Computed values

Fe-Co compound FeCo2, slab model of the (0001) surface, ~12 Å slab cut parallel to {111} of the cubic parent structure, with Pt occupying the outermost Co sites by GGA-PBEsol → total magnetic moment per atom 1.54 μB/atom
dimanganese antimonide (Mn2Sb) (P4/nmm, No. 129), (100) face, slab thickness = 9.7 Å by RPBE (remark: not the ground state) → total magnetic moment per atom 1.68 μB/atom
NiAs-type chromium monoantimonide, (11-20) face, slab thickness = 7.9 Å by GGA-PBE → total magnetic moment per atom 1.49 μB/atom
Ti3O5 (Cmcm) by r²SCAN → total magnetic moment per atom 0.25 μB/atom
chromium orthoniobate (CrNbO4) (I-4m2, No. 119) by GGA-PBEsol → total magnetic moment per atom 0.49 μB/atom
A-gadolinium sesquioxide by LDA+U → total magnetic moment per atom 2.80 μB/atom
FeCoB2 (Pmn21), (100) surface, 7.5 Å film by GGA-PBEsol → total magnetic moment per atom 0.27 μB/atom
indium metal (In), slab model of the (111) surface, thickness of about 8 Å, with substitution of the outermost In by Ti by GGA-PBE → total magnetic moment per atom 0.58 μB/atom
CoCrS2Br2 (Pmm2, No. 25), two-dimensional (2D) nanosheet, 1L by rVV10 → total magnetic moment per atom 0.50 μB/atom
chromium molybdenum sulfide Cr2MoS6 (C2/m, No. 12), two-dimensional (2D) nanosheet, 2 layers thick by PBE+D3(BJ) → total magnetic moment per atom 0.26 μB/atom
hafnium niobium vanadium oxide HfNb2VO8 (P2/m, No. 10) by GGA-PBEsol → total magnetic moment per atom 0.22 μB/atom
CuCdHfSnO6 (R3) by revPBE → total magnetic moment per atom 0.10 μB/atom